Computed values

Cu4ScInAl2Se8 (Amm2); PBEsol; ΔEf -0.63 eV atom⁻¹
Ga₂AlBAs₄ (Cm); PBEsol; ΔEf -0.16 eV atom⁻¹
HgTl₄S₂ (mercury thallium sulfide) (P1̄); HSE06; ΔEf -0.30 eV atom⁻¹
SrGe₂P₂ (R3̄m), two-dimensional structure, 1L nanosheet; BEEF-vdW; ΔEf -0.37 eV atom⁻¹
KLiPdCl₆ (potassium lithium palladium chloride) (P312); PET-OMat-S (machine-learned potential); ΔEf -1.26 eV atom⁻¹
RbTiSe2 (C2/c); r²SCAN+rVV10 (remark: doubtful: it includes the strain energy of another functional's geometry); ΔEf -1.42 eV atom⁻¹
SiBi₄Te₇ (P3̄m1); r²SCAN+rVV10; ΔEf -0.17 eV atom⁻¹
intermetallic LaIrPdGa₂ (P4/nmm); r²SCAN; ΔEf -0.84 eV atom⁻¹
Mo2W6Cr (Immm); r²SCAN+rVV10; ΔEf 0.06 eV atom⁻¹
Cs₄RbCuSb₂ (cesium rubidium copper antimonide) (R3̄m); optB88-vdW; ΔEf -0.53 eV atom⁻¹
BeZnS₂ (beryllium zinc sulfide) (Pna2₁); r²SCAN; ΔEf -1.11 eV atom⁻¹
La₄CoBiSb (lanthanum cobalt bismuth antimonide) (Amm2); HSE06; ΔEf -0.69 eV atom⁻¹
AlGaS₂Se (Cc); r²SCAN; ΔEf -0.98 eV atom⁻¹
Sr3V2O5H2 (Immm); LDA (remark: not the ground state; doubtful: it includes the strain energy of another functional's geometry); ΔEf -2.55 eV atom⁻¹
Hf2TaSe3Te3 (Cm); HSE06+D3(BJ) (remark: doubtful: it includes the strain energy of another functional's geometry); ΔEf -0.99 eV atom⁻¹
NbV₃Te₈ (niobium vanadium telluride) (R3̄m); r²SCAN+rVV10; ΔEf -0.45 eV atom⁻¹
intermetallic Co₂Pt₃Ni (P3̄m1); PET-OMat-S (machine-learned potential); ΔEf -0.07 eV atom⁻¹
intermetallic Co₅Ga₆ (Immm); MACE-MPA-0 (machine-learned potential); ΔEf -0.29 eV atom⁻¹
intermetallic Ta₃Mo (P2₁/m); r²SCAN; ΔEf -0.11 eV atom⁻¹
LaAlO3 (Imma); r²SCAN; ΔEf -3.69 eV atom⁻¹; vs expt.: LaAlO3 (perovskite, R-3c): formation enthalpy -1801.6 kJ/mol, or -3.7345 eV/atom (298 K)
Ga₂Te₅ (gallium telluride) (C2/m); r²SCAN+D3(BJ); ΔEf -0.28 eV atom⁻¹
intermetallic Ta₂RuCo₅ (Cmmm); r²SCAN; ΔEf -0.08 eV atom⁻¹
Ti₃V₂C₅ (titanium vanadium carbide) (C2/m); HSE06 (remark: doubtful: it includes the strain energy of another functional's geometry); ΔEf -0.84 eV atom⁻¹
Cu6AuSn (P-6m2); LDA (remark: doubtful: it includes the strain energy of another functional's geometry); ΔEf 0.02 eV atom⁻¹